Relaxed structures from a DFT study of the reaction O-H* + HfCp(NMe2)3 → O-Hf(C5H5)(NMe2)2* + HNMe2 (first ligand exchange) on amorphous InGaZnO4 with 6.9 OH per nm²

They can include metastable forms, forms that only their symmetry keeps from distorting, and reference structures, such as a clean host or a free molecule. Many lattices were held, and may come from another functional. Learned potentials proposed many of the starting structures, and made any amorphous part.

A slab (11 C, 12 Ga, 37 H, 1 Hf, 12 In, 3 N, 55 O and 12 Zn atoms), relaxed in r2SCAN+rVV10 with the first 49 atoms held:
143
Lattice="10.829 0 0 0.3179 10.7511 0 0 0 30" pbc="T T F"
H 6.159 1.301 6.038
H 9.985 6.903 6
O 6.706 1.677 6.732
H 1.831 8.44 6.737
O 10.09 6.826 6.95
O 8.868 9.608 7.05
H 6.772 5.285 7.134
O 2.513 8.651 7.381
H 3.297 10.146 7.561
Zn 3.717 7.121 7.902
Zn 6.086 3.032 8.03
O 6.423 4.947 7.963
O 2.601 5.678 8.016
In 7.698 0.346 8.124
Zn 0.766 6.134 8.088
Ga 9.493 8.29 8.071
O 3.888 10.652 8.162
O 5.386 7.717 8.442
O 4.489 2.702 9.114
O 0.259 7.92 9.051
O 1.716 3.176 9.243
Zn 1.709 9.127 9.236
Ga 4.83 9.322 9.173
O 7.258 2.042 9.269
In 2.622 1.39 9.402
H 9.552 5.044 9.396
O 10.501 5.272 9.447
O 6.345 10.305 9.376
O 8.415 7.617 9.45
In 3.377 4.463 9.578
In 6.727 6.307 9.645
O 9.246 10.389 9.787
O 0.994 0.127 9.881
O 3.435 8.629 10.243
In 5.629 1.426 10.6
O 8.09 4.944 10.619
O 4.987 5.459 10.582
Ga 10.218 0.599 10.681
O 9.913 2.411 10.734
Zn 8.079 2.971 10.749
In 10.23 7.105 10.838
In 7.68 9.351 10.783
In 0.573 3.853 10.89
O 3.678 0.929 11.12
O 2.184 5.177 11.183
Zn 4.381 7.154 11.381
O 6.287 7.765 11.385
O 6.467 2.804 11.964
Zn 2.419 8.977 11.968
O 0.555 8.509 11.898
O 6.575 0.069 11.976
O 1.55 2.365 12.135
O 10.401 5.532 12.213
Zn 5.663 4.57 12.305
Ga 8.677 4.973 12.448
O 9.967 0.341 12.536
O 8.756 8.31 12.501
Ga 2.904 1.186 12.886
O 3.316 7.313 12.907
Ga 7.088 7.534 13.07
Ga 10.283 9.337 13.136
O 8.897 3.286 13.213
O 7.169 5.707 13.224
In 2.322 5.417 13.28
O 3.047 10.102 13.327
In 10.756 2.175 13.452
In 6.58 1.286 13.591
O 4.271 4.596 13.688
O 4.471 1.635 13.907
Zn 4.094 8.612 14.146
O 6.022 8.446 14.245
O 1.635 1.326 14.485
O 0.984 4.096 14.521
Ga 4.737 3.226 14.806
O 1.355 6.634 14.798
O 10.78 9.588 14.903
O 6.622 2.947 15.038
Ga 8.422 3.416 15.038
O 7.847 10.746 14.957
H 1.841 7.373 15.217
Zn 1.867 10.297 15.264
O 9.773 2.17 15.477
O 9.147 5.042 15.474
Ga 6.983 9.271 15.603
Ga 0.238 5.418 15.728
Zn 9.254 0.365 15.786
O 3.028 8.817 15.782
In 1.453 2.587 16.105
O 8.197 7.997 16.058
O 3.607 3.173 16.314
H 4.024 6.389 16.416
H 4.732 9.57 16.392
Zn 10.174 8.516 16.45
Ga 8.551 6.306 16.729
H 3.331 8.51 16.72
H 5.613 7.082 16.758
O 5.607 9.715 16.806
H 3.659 3.97 16.86
O 10.382 6.71 16.989
O 1.283 0.719 17.057
H 6.38 1.017 17.083
O 0.979 4.33 17.181
C 4.686 6.747 17.23
O 9.847 10.158 17.461
H 0.481 0.523 17.569
H 7.914 1.498 17.829
H 4.939 5.869 17.85
H 2.209 6.778 17.773
O 7.467 5.45 17.862
H 8.972 10.114 17.925
C 6.901 1.102 18.035
H 0.507 4.402 18.017
N 4.052 7.8 18.014
H 6.962 6.112 18.361
H 3.597 1.339 18.59
H 6.397 1.89 18.623
C 2.838 7.208 18.569
N 7.272 10.579 18.749
Hf 5.467 9.314 18.927
H 2.355 9.965 18.864
H 2.223 7.934 19.1
H 3.055 6.377 19.266
H 8.594 8.361 19.323
C 3.678 0.599 19.376
C 3.175 10.213 19.521
N 6.61 7.786 19.751
H 8.768 0.092 19.86
H 8.405 6.679 19.853
C 7.675 0.072 20.003
C 8.043 7.706 20
C 4.653 0.563 20.398
H 7.409 1.047 20.441
H 6.301 5.799 20.438
H 4.849 6.809 20.392
H 5.426 1.299 20.556
C 5.921 6.82 20.6
C 3.645 9.468 20.63
H 7.777 10.061 20.754
H 8.302 7.989 21.034
H 3.227 8.544 21.004
C 4.759 10.152 21.175
H 6.06 7.046 21.671
H 5.341 9.842 22.033

A slab (11 C, 12 Ga, 37 H, 1 Hf, 12 In, 3 N, 55 O and 12 Zn atoms), relaxed in r2SCAN+rVV10 with the first 49 atoms held:
143
Lattice="10.829 0 0 0.3179 10.7511 0 0 0 30" pbc="T T F"
H 6.159 1.301 6.038
H 9.985 6.903 6
O 6.706 1.677 6.732
H 1.831 8.44 6.737
O 10.09 6.826 6.95
O 8.868 9.608 7.05
H 6.772 5.285 7.134
O 2.513 8.651 7.381
H 3.297 10.146 7.561
Zn 3.717 7.121 7.902
Zn 6.086 3.032 8.03
O 6.423 4.947 7.963
O 2.601 5.678 8.016
In 7.698 0.346 8.124
Zn 0.766 6.134 8.088
Ga 9.493 8.29 8.071
O 3.888 10.652 8.162
O 5.386 7.717 8.442
O 4.489 2.702 9.114
O 0.259 7.92 9.051
O 1.716 3.176 9.243
Zn 1.709 9.127 9.236
Ga 4.83 9.322 9.173
O 7.258 2.042 9.269
In 2.622 1.39 9.402
H 9.552 5.044 9.396
O 10.501 5.272 9.447
O 6.345 10.305 9.376
O 8.415 7.617 9.45
In 3.377 4.463 9.578
In 6.727 6.307 9.645
O 9.246 10.389 9.787
O 0.994 0.127 9.881
O 3.435 8.629 10.243
In 5.629 1.426 10.6
O 8.09 4.944 10.619
O 4.987 5.459 10.582
Ga 10.218 0.599 10.681
O 9.913 2.411 10.734
Zn 8.079 2.971 10.749
In 10.23 7.105 10.838
In 7.68 9.351 10.783
In 0.573 3.853 10.89
O 3.678 0.929 11.12
O 2.184 5.177 11.183
Zn 4.381 7.154 11.381
O 6.287 7.765 11.385
O 6.467 2.804 11.964
Zn 2.419 8.977 11.968
O 0.56 8.505 11.894
O 6.585 0.075 11.971
O 1.544 2.369 12.127
O 10.403 5.535 12.218
Zn 5.665 4.569 12.311
Ga 8.676 4.977 12.445
O 9.963 0.34 12.533
O 8.764 8.307 12.48
Ga 2.898 1.196 12.874
O 3.316 7.321 12.913
Ga 7.097 7.54 13.076
Ga 10.281 9.332 13.122
O 8.902 3.296 13.218
O 7.173 5.71 13.23
In 2.323 5.425 13.285
O 3.029 10.114 13.319
In 10.751 2.176 13.448
In 6.566 1.261 13.604
O 4.27 4.595 13.695
O 4.465 1.633 13.891
Zn 4.1 8.645 14.14
O 6.015 8.473 14.208
O 1.634 1.34 14.47
O 0.979 4.097 14.535
Ga 4.73 3.215 14.802
O 1.398 6.616 14.857
O 10.796 9.592 14.881
O 6.615 2.939 15.047
Ga 8.42 3.395 15.039
O 7.791 10.733 15.005
Zn 1.869 10.299 15.214
H 1.895 7.316 15.319
O 9.767 2.142 15.468
O 9.148 4.992 15.553
Ga 6.952 9.213 15.641
Zn 9.224 0.339 15.762
Ga 0.245 5.403 15.761
O 3.039 8.824 15.813
O 8.269 7.94 15.855
In 1.445 2.567 16.109
H 5.131 7.119 16.091
O 3.61 3.109 16.315
H 3.809 5.954 16.276
Zn 10.184 8.504 16.403
H 3.706 9.132 16.452
Ga 8.556 6.327 16.721
C 4.715 6.361 16.752
H 3.695 3.871 16.902
H 5.467 5.577 16.875
O 1.321 0.688 17.042
O 10.398 6.711 17
O 5.743 9.369 16.981
H 6.437 0.957 17.191
O 0.992 4.307 17.215
O 9.874 10.15 17.437
H 0.523 0.463 17.547
H 7.926 1.606 17.913
O 7.449 5.633 17.946
H 0.463 4.341 18.02
H 3.589 7.515 17.951
H 9.042 10.155 17.974
C 6.947 1.143 18.137
N 4.415 6.933 18.076
H 3.602 0.954 18.442
H 7.108 6.361 18.505
H 3.22 5.229 18.572
H 2.616 9.395 18.579
H 6.373 1.908 18.69
Hf 5.855 9.24 18.922
N 7.425 10.666 18.909
C 4.047 5.835 18.979
H 4.919 5.194 19.129
H 8.966 8.437 19.071
C 3.708 0.225 19.233
C 3.359 9.733 19.291
H 8.927 6.781 19.7
H 3.727 6.218 19.948
N 7.098 7.843 19.871
C 8.555 7.804 19.86
H 8.853 0.497 19.969
C 7.798 0.238 20.153
C 4.558 0.315 20.361
C 3.797 9.055 20.456
H 5.205 1.147 20.599
H 7.344 1.107 20.659
H 6.926 5.936 20.792
H 3.443 8.096 20.804
H 8.976 8.151 20.818
H 8.093 10.148 20.848
C 6.627 6.985 20.95
H 5.539 7.009 21.034
C 4.731 9.882 21.122
H 7.046 7.297 21.921
H 5.255 9.643 22.039

A slab (11 C, 12 Ga, 37 H, 1 Hf, 12 In, 3 N, 55 O and 12 Zn atoms), relaxed in r2SCAN+rVV10 with the first 49 atoms held:
143
Lattice="10.829 0 0 0.3179 10.7511 0 0 0 30" pbc="T T F"
H 6.159 1.301 6.038
H 9.985 6.903 6
O 6.706 1.677 6.732
H 1.831 8.44 6.737
O 10.09 6.826 6.95
O 8.868 9.608 7.05
H 6.772 5.285 7.134
O 2.513 8.651 7.381
H 3.297 10.146 7.561
Zn 3.717 7.121 7.902
Zn 6.086 3.032 8.03
O 6.423 4.947 7.963
O 2.601 5.678 8.016
In 7.698 0.346 8.124
Zn 0.766 6.134 8.088
Ga 9.493 8.29 8.071
O 3.888 10.652 8.162
O 5.386 7.717 8.442
O 4.489 2.702 9.114
O 0.259 7.92 9.051
O 1.716 3.176 9.243
Zn 1.709 9.127 9.236
Ga 4.83 9.322 9.173
O 7.258 2.042 9.269
In 2.622 1.39 9.402
H 9.552 5.044 9.396
O 10.501 5.272 9.447
O 6.345 10.305 9.376
O 8.415 7.617 9.45
In 3.377 4.463 9.578
In 6.727 6.307 9.645
O 9.246 10.389 9.787
O 0.994 0.127 9.881
O 3.435 8.629 10.243
In 5.629 1.426 10.6
O 8.09 4.944 10.619
O 4.987 5.459 10.582
Ga 10.218 0.599 10.681
O 9.913 2.411 10.734
Zn 8.079 2.971 10.749
In 10.23 7.105 10.838
In 7.68 9.351 10.783
In 0.573 3.853 10.89
O 3.678 0.929 11.12
O 2.184 5.177 11.183
Zn 4.381 7.154 11.381
O 6.287 7.765 11.385
O 6.467 2.804 11.964
Zn 2.419 8.977 11.968
O 0.554 8.513 11.893
O 6.556 0.053 11.988
O 1.537 2.342 12.121
O 10.404 5.532 12.201
Zn 5.663 4.562 12.287
Ga 8.68 4.984 12.439
O 9.967 0.328 12.544
O 8.756 8.311 12.501
Ga 2.889 1.202 12.888
O 3.327 7.339 12.92
Ga 7.089 7.544 13.059
O 8.909 3.291 13.18
O 7.168 5.712 13.211
Ga 10.292 9.321 13.15
In 2.309 5.445 13.267
O 3.024 10.127 13.321
In 10.755 2.169 13.456
In 6.526 1.237 13.62
O 4.28 4.645 13.681
O 4.441 1.673 13.911
Zn 4.096 8.667 14.17
O 6.015 8.352 14.295
O 1.615 1.366 14.525
O 0.976 4.089 14.474
O 1.147 6.67 14.626
Ga 4.743 3.273 14.8
O 10.738 9.554 14.939
O 6.616 2.899 15.025
Ga 8.402 3.404 14.982
H 1.633 7.376 15.088
O 7.739 10.707 15.053
Zn 1.832 10.342 15.278
O 9.086 5.079 15.405
H 5.941 6.079 15.351
O 9.707 2.134 15.459
Zn 9.202 0.307 15.739
Ga 0.163 5.371 15.657
Ga 6.918 9.185 15.701
O 2.935 8.801 15.755
O 8.249 7.959 16.111
In 1.39 2.643 16.158
O 6.231 5.73 16.205
O 3.596 3.266 16.304
Ga 8.003 6.174 16.483
Zn 10.16 8.41 16.52
H 3.523 8.974 16.508
H 3.721 4.103 16.772
H 2.453 6.635 16.841
O 5.62 9.479 16.956
O 1.362 0.742 17.095
O 10.668 6.66 17.056
H 5.535 10.419 17.148
O 0.594 4.264 17.201
H 4.125 6.068 17.163
O 9.909 10.156 17.449
H 0.582 0.499 17.616
H 6.798 4.142 17.624
C 3.192 6.444 17.615
H 8.425 3.414 17.673
H 3.441 7.397 18.086
H 9.215 10.117 18.116
C 7.739 4.102 18.181
H 2.396 4.666 18.175
H 1.352 8.13 18.248
N 8.371 5.447 18.283
N 2.632 5.544 18.629
Hf 10.679 5.493 18.79
H 6.539 6.391 18.86
H 10.018 2.378 19.103
H 7.524 3.679 19.164
H 4.623 5.073 19.219
C 7.577 6.295 19.204
H 8.02 7.293 19.247
C 1.026 8.322 19.271
H 0.657 9.357 19.316
H 1.723 3.058 19.555
C 3.643 5.3 19.662
N 10.837 7.374 19.694
C 10.35 3.142 19.793
H 1.921 8.272 19.918
C 0.864 3.509 20.033
H 7.565 5.877 20.218
H 3.36 4.465 20.3
H 3.755 6.195 20.281
C 9.538 3.939 20.634
H 8.468 3.873 20.748
H 10.027 8.894 20.897
C 0.872 4.545 20.996
C 10.303 7.829 20.962
H 9.403 7.283 21.247
C 10.368 4.794 21.372
H 1.73 5.066 21.39
H 11.031 7.746 21.791
H 10.047 5.507 22.114

A slab (11 C, 12 Ga, 37 H, 1 Hf, 12 In, 3 N, 55 O and 12 Zn atoms), relaxed in r2SCAN+rVV10 with the first 49 atoms held:
143
Lattice="10.829 0 0 0.3179 10.7511 0 0 0 30" pbc="T T F"
H 6.159 1.301 6.038
H 9.985 6.903 6
O 6.706 1.677 6.732
H 1.831 8.44 6.737
O 10.09 6.826 6.95
O 8.868 9.608 7.05
H 6.772 5.285 7.134
O 2.513 8.651 7.381
H 3.297 10.146 7.561
Zn 3.717 7.121 7.902
Zn 6.086 3.032 8.03
O 6.423 4.947 7.963
O 2.601 5.678 8.016
In 7.698 0.346 8.124
Zn 0.766 6.134 8.088
Ga 9.493 8.29 8.071
O 3.888 10.652 8.162
O 5.386 7.717 8.442
O 4.489 2.702 9.114
O 0.259 7.92 9.051
O 1.716 3.176 9.243
Zn 1.709 9.127 9.236
Ga 4.83 9.322 9.173
O 7.258 2.042 9.269
In 2.622 1.39 9.402
H 9.552 5.044 9.396
O 10.501 5.272 9.447
O 6.345 10.305 9.376
O 8.415 7.617 9.45
In 3.377 4.463 9.578
In 6.727 6.307 9.645
O 9.246 10.389 9.787
O 0.994 0.127 9.881
O 3.435 8.629 10.243
In 5.629 1.426 10.6
O 8.09 4.944 10.619
O 4.987 5.459 10.582
Ga 10.218 0.599 10.681
O 9.913 2.411 10.734
Zn 8.079 2.971 10.749
In 10.23 7.105 10.838
In 7.68 9.351 10.783
In 0.573 3.853 10.89
O 3.678 0.929 11.12
O 2.184 5.177 11.183
Zn 4.381 7.154 11.381
O 6.287 7.765 11.385
O 6.467 2.804 11.964
Zn 2.419 8.977 11.968
O 0.56 8.509 11.889
O 6.575 0.064 11.984
O 1.537 2.341 12.113
O 10.4 5.536 12.204
Zn 5.658 4.558 12.299
Ga 8.676 4.984 12.437
O 9.969 0.331 12.544
O 8.766 8.312 12.486
Ga 2.888 1.202 12.882
O 3.325 7.334 12.925
Ga 7.102 7.546 13.061
Ga 10.299 9.321 13.141
O 8.914 3.305 13.197
O 7.172 5.714 13.229
In 2.305 5.441 13.268
O 3.012 10.126 13.322
In 10.761 2.177 13.456
In 6.528 1.232 13.625
O 4.28 4.639 13.704
O 4.446 1.663 13.894
O 6.02 8.411 14.245
Zn 4.101 8.669 14.162
O 1.63 1.374 14.518
O 0.966 4.096 14.46
O 1.157 6.672 14.657
Ga 4.737 3.247 14.805
O 10.764 9.563 14.924
O 6.617 2.91 15.024
Ga 8.409 3.392 15.001
O 7.712 10.717 15.083
H 1.653 7.343 15.155
Zn 1.844 10.34 15.261
H 5.993 5.99 15.364
O 9.716 2.12 15.451
O 9.093 5.033 15.52
Zn 9.195 0.305 15.724
Ga 0.172 5.367 15.681
Ga 6.962 9.15 15.68
O 3.032 8.873 15.805
O 8.329 7.902 15.904
In 1.402 2.628 16.155
O 3.599 3.208 16.309
O 6.23 5.811 16.285
Ga 8.024 6.19 16.532
Zn 10.178 8.393 16.46
H 3.653 9.164 16.494
H 2.653 5.763 16.64
H 3.719 4.032 16.797
O 1.297 0.718 17.081
O 10.732 6.688 17.1
O 5.767 9.213 17.067
O 0.68 4.273 17.179
H 5.617 8.29 17.312
H 2.912 7.295 17.447
O 9.828 10.119 17.418
H 4.199 6.071 17.476
C 3.111 6.228 17.513
H 0.486 0.479 17.554
H 9.089 10.102 18.035
H 7.584 3.85 18.128
H 1.319 8.289 18.343
N 8.379 5.802 18.416
H 6.381 5.066 18.548
H 2.663 4.677 18.737
C 7.408 4.735 18.746
N 2.506 5.683 18.743
Hf 10.88 5.501 18.802
H 8.631 7.839 18.946
H 0.823 2.235 19.024
H 6.932 7.29 18.954
C 7.971 7.001 19.179
H 9.096 2.921 19.314
C 0.907 8.47 19.339
H 11.076 9.345 19.268
C 0.441 2.992 19.695
C 9.924 3.372 19.836
H 7.474 4.443 19.799
H 3.225 7.325 19.827
C 3.214 6.239 19.912
N 11.033 7.308 19.855
H 4.252 5.888 19.952
H 1.738 8.771 20
H 8.034 6.817 20.258
C 1.212 3.785 20.565
H 2.283 3.716 20.7
C 9.86 4.398 20.821
H 2.699 5.973 20.833
H 9.941 8.584 21.129
H 8.963 4.869 21.199
C 10.549 7.663 21.172
C 0.345 4.647 21.267
H 9.923 6.887 21.613
H 0.546 7.875 21.876
H 0.639 5.367 22.015

A slab (11 C, 12 Ga, 37 H, 1 Hf, 12 In, 3 N, 55 O and 12 Zn atoms), relaxed in r2SCAN+rVV10 with the first 49 atoms held:
143
Lattice="10.829 0 0 0.3179 10.7511 0 0 0 30" pbc="T T F"
H 6.159 1.301 6.038
H 9.985 6.903 6
O 6.706 1.677 6.732
H 1.831 8.44 6.737
O 10.09 6.826 6.95
O 8.868 9.608 7.05
H 6.772 5.285 7.134
O 2.513 8.651 7.381
H 3.297 10.146 7.561
Zn 3.717 7.121 7.902
Zn 6.086 3.032 8.03
O 6.423 4.947 7.963
O 2.601 5.678 8.016
In 7.698 0.346 8.124
Zn 0.766 6.134 8.088
Ga 9.493 8.29 8.071
O 3.888 10.652 8.162
O 5.386 7.717 8.442
O 4.489 2.702 9.114
O 0.259 7.92 9.051
O 1.716 3.176 9.243
Zn 1.709 9.127 9.236
Ga 4.83 9.322 9.173
O 7.258 2.042 9.269
In 2.622 1.39 9.402
H 9.552 5.044 9.396
O 10.501 5.272 9.447
O 6.345 10.305 9.376
O 8.415 7.617 9.45
In 3.377 4.463 9.578
In 6.727 6.307 9.645
O 9.246 10.389 9.787
O 0.994 0.127 9.881
O 3.435 8.629 10.243
In 5.629 1.426 10.6
O 8.09 4.944 10.619
O 4.987 5.459 10.582
Ga 10.218 0.599 10.681
O 9.913 2.411 10.734
Zn 8.079 2.971 10.749
In 10.23 7.105 10.838
In 7.68 9.351 10.783
In 0.573 3.853 10.89
O 3.678 0.929 11.12
O 2.184 5.177 11.183
Zn 4.381 7.154 11.381
O 6.287 7.765 11.385
O 6.467 2.804 11.964
Zn 2.419 8.977 11.968
O 0.564 8.506 11.888
O 6.579 0.064 11.99
O 1.533 2.361 12.128
O 10.402 5.554 12.226
Zn 5.655 4.553 12.301
Ga 8.671 4.997 12.436
O 9.966 0.36 12.535
O 8.758 8.329 12.469
Ga 2.894 1.199 12.868
O 3.316 7.315 12.922
Ga 7.103 7.552 13.091
Ga 10.281 9.353 13.091
O 8.919 3.324 13.193
O 7.168 5.72 13.238
In 2.307 5.406 13.276
O 3.03 10.107 13.332
In 10.775 2.198 13.51
In 6.528 1.262 13.613
O 4.224 4.527 13.611
O 4.451 1.611 13.892
Zn 4.098 8.644 14.142
O 6.008 8.467 14.266
O 1.66 1.358 14.48
O 0.974 4.046 14.529
Ga 4.658 3.207 14.829
O 10.812 9.628 14.846
O 1.379 6.546 14.881
O 6.583 2.952 15.014
Ga 8.381 3.353 14.985
O 7.399 0.048 15.131
Zn 1.885 10.33 15.208
H 1.882 7.283 15.292
O 9.678 2.097 15.429
O 8.411 7.893 15.524
O 9.1 4.933 15.602
H 4.297 5.972 15.59
Ga 7.074 9.167 15.616
O 2.905 8.708 15.745
Zn 9.223 0.314 15.784
Ga 0.239 5.287 15.774
H 5.931 5.374 15.907
In 1.807 2.59 16.137
C 5.126 5.997 16.305
Zn 10.363 8.415 16.26
O 3.733 3.269 16.382
H 5.472 7.024 16.396
Ga 8.597 6.402 16.58
H 3.324 8.804 16.607
O 1.523 0.672 17.04
O 10.411 6.669 16.994
O 0.747 4.103 17.221
H 2.82 6.511 17.342
O 6.32 8.958 17.292
H 6.724 2.495 17.387
H 4.22 4.585 17.353
O 9.99 10.023 17.38
H 0.726 0.506 17.562
N 4.67 5.498 17.62
H 8.937 4.012 17.741
H 6.14 9.79 17.74
O 7.353 6.371 17.949
H 1.11 4.518 18.01
H 6.949 7.269 17.958
C 3.608 6.413 18.099
H 9.339 9.955 18.085
C 7.127 2.837 18.335
H 4.048 7.4 18.276
C 8.268 3.663 18.515
H 3.235 3.649 18.644
H 3.188 6.05 19.034
Hf 6.195 5.013 19.316
C 6.614 2.534 19.62
C 3.295 3.635 19.734
H 5.735 1.938 19.827
C 8.432 3.9 19.894
H 3.347 2.57 20.023
H 2.343 4.016 20.149
N 4.431 4.378 20.23
H 8.481 6.841 20.212
H 9.216 4.492 20.348
H 7.608 8.351 20.506
C 7.411 3.197 20.581
N 6.412 6.608 20.574
C 7.676 7.29 20.797
H 5.282 8.306 21.103
H 4.404 6.765 21.178
C 5.368 7.239 21.362
H 7.27 3.171 21.653
C 4.539 4.146 21.66
H 4.655 3.072 21.897
H 7.963 7.263 21.86
H 5.389 4.678 22.093
H 3.635 4.495 22.186
H 5.583 7.187 22.442

A slab (11 C, 12 Ga, 37 H, 1 Hf, 12 In, 3 N, 55 O and 12 Zn atoms), relaxed in r2SCAN+rVV10 with the first 49 atoms held:
143
Lattice="10.829 0 0 0.3179 10.7511 0 0 0 30" pbc="T T F"
H 6.159 1.301 6.038
H 9.985 6.903 6
O 6.706 1.677 6.732
H 1.832 8.44 6.737
O 10.09 6.826 6.95
O 8.868 9.608 7.05
H 6.772 5.285 7.134
O 2.513 8.651 7.381
H 3.297 10.146 7.561
Zn 3.717 7.121 7.902
Zn 6.086 3.032 8.03
O 6.423 4.947 7.963
O 2.601 5.678 8.016
In 7.698 0.346 8.124
Zn 0.766 6.134 8.088
Ga 9.493 8.29 8.071
O 3.888 10.652 8.162
O 5.386 7.717 8.442
O 4.489 2.702 9.114
O 0.259 7.92 9.051
O 1.716 3.176 9.243
Zn 1.709 9.127 9.236
Ga 4.83 9.322 9.173
O 7.258 2.042 9.269
In 2.622 1.39 9.402
H 9.552 5.044 9.396
O 10.501 5.272 9.447
O 8.415 7.617 9.45
O 6.345 10.305 9.376
In 3.377 4.463 9.578
In 6.727 6.307 9.645
O 9.246 10.39 9.787
O 0.994 0.127 9.881
O 3.435 8.628 10.243
In 5.629 1.426 10.6
O 8.09 4.944 10.619
O 4.987 5.459 10.582
Ga 10.218 0.599 10.681
O 9.913 2.411 10.734
Zn 8.079 2.971 10.749
In 10.23 7.105 10.838
In 7.68 9.351 10.783
In 0.573 3.853 10.89
O 3.678 0.929 11.12
O 2.184 5.177 11.183
Zn 4.381 7.154 11.381
O 6.286 7.765 11.385
O 6.467 2.804 11.964
Zn 2.419 8.978 11.968
O 0.566 8.509 11.879
O 6.587 0.071 11.983
O 1.535 2.356 12.125
O 10.405 5.542 12.221
Zn 5.664 4.572 12.297
Ga 8.676 4.981 12.44
O 9.948 0.355 12.53
O 8.768 8.317 12.45
Ga 2.894 1.193 12.868
O 3.293 7.318 12.905
Ga 7.117 7.543 13.095
Ga 10.281 9.344 13.085
O 8.907 3.306 13.213
O 7.176 5.71 13.231
In 2.285 5.428 13.287
O 3.036 10.106 13.337
In 10.757 2.185 13.473
In 6.538 1.256 13.61
O 4.244 4.604 13.655
O 4.453 1.644 13.875
O 5.992 8.472 14.212
Zn 4.088 8.609 14.156
O 1.643 1.346 14.478
O 0.943 4.063 14.529
Ga 4.715 3.245 14.773
O 10.82 9.641 14.831
O 1.353 6.57 14.885
O 6.594 2.943 15.021
Ga 8.401 3.362 15.022
O 7.384 0.04 15.127
Zn 1.911 10.312 15.208
H 1.881 7.277 15.318
O 9.723 2.098 15.454
O 8.386 7.909 15.469
O 9.118 4.922 15.633
Ga 7.018 9.151 15.598
Zn 9.205 0.304 15.743
Ga 0.22 5.326 15.813
O 2.916 8.698 15.76
In 1.57 2.587 16.115
Zn 10.306 8.421 16.216
O 3.641 3.208 16.286
Ga 8.507 6.403 16.57
H 3.399 8.762 16.593
H 3.382 6.095 16.804
O 10.337 6.705 16.975
O 1.446 0.686 17.071
H 4.085 3.085 17.191
O 6.061 8.976 17.151
O 0.882 4.213 17.265
H 4.955 0.957 17.438
H 6.517 2.671 17.406
O 10.001 10.048 17.359
H 0.599 0.442 17.481
H 4.747 5.361 17.658
O 7.166 6.216 17.748
H 6.043 9.785 17.671
H 1.601 4.615 17.81
C 3.885 6.025 17.781
H 6.679 7.057 17.771
H 4.289 7.019 18.026
H 9.373 9.974 18.083
H 1.412 6.89 18.28
C 6.228 2.985 18.419
H 3.57 0.945 18.526
C 4.619 1.235 18.451
H 6.426 4.056 18.512
N 4.811 2.666 18.665
N 2.979 5.556 18.83
H 6.878 2.45 19.13
H 5.205 0.641 19.174
C 2.002 6.588 19.155
H 1.654 1.608 19.358
H 2.504 7.487 19.547
H 0.526 3.97 19.895
Hf 3.75 3.995 19.919
H 1.299 6.236 19.913
C 1.901 2.253 20.193
H 4.822 6.938 20.36
C 1.302 3.499 20.483
H 6.555 6.582 20.471
N 5.276 4.948 20.842
C 5.57 6.364 20.912
H 3.536 1.136 21.225
C 2.895 2.007 21.176
H 7.253 4.311 21.231
H 6.006 3.092 21.523
C 1.931 4.033 21.632
C 6.227 4.164 21.603
H 5.577 6.725 21.953
C 2.911 3.105 22.069
H 1.711 4.985 22.098
H 6.218 4.428 22.673
H 3.562 3.225 22.924
